{"formula": "NbCl5 adsorbate on a bare m-HfO2(-111) slab", "case": "coverage 0.76 per nm², intact", "xc": "r²SCAN+rVV10", "remark": "at best metastable, as a reacted form is lower in r2SCAN+rVV10", "surface deformation energy [eV]": 1.75, "E(adsorbate in adsorbed geometry) − E(relaxed free adsorbate) [eV]": 1.74, "adsorbate-surface interaction energy E_int at the adsorbed geometry [eV]": -6.91, "ΔEc,nl on adsorption (nonlocal dispersion term) [eV]": -0.69, "change in zero-point energy upon adsorption [eV]": 0.03, "highest harmonic vibrational frequency of the adsorbate [cm^-1]": 397}
{"formula": "CF adsorbate on a bare m-ZrO2(-111) slab", "case": "coverage 0.75 per nm², intact", "xc": "r²SCAN+rVV10", "remark": "at best metastable, as a reacted form is lower in r2SCAN+rVV10; a bond of the surface opens", "surface deformation energy [eV]": 1.39, "E(adsorbate in adsorbed geometry) − E(relaxed free adsorbate) [eV]": 0.11, "adsorbate-surface interaction energy E_int at the adsorbed geometry [eV]": -4.12, "ΔEc,nl on adsorption (nonlocal dispersion term) [eV]": -0.13, "change in zero-point energy upon adsorption [eV]": 0.10, "highest harmonic vibrational frequency of the adsorbate [cm^-1]": 1153}
{"formula": "C2H5OH on the adsorbate-free GaSb(110) surface", "case": "coverage 0.63 per nm², intact", "xc": "r²SCAN+rVV10", "surface deformation energy [eV]": 0.11, "E(adsorbate in adsorbed geometry) − E(relaxed free adsorbate) [eV]": 0.03, "adsorbate-surface interaction energy E_int at the adsorbed geometry [eV]": -1.12, "ΔEc,nl on adsorption (nonlocal dispersion term) [eV]": -0.21}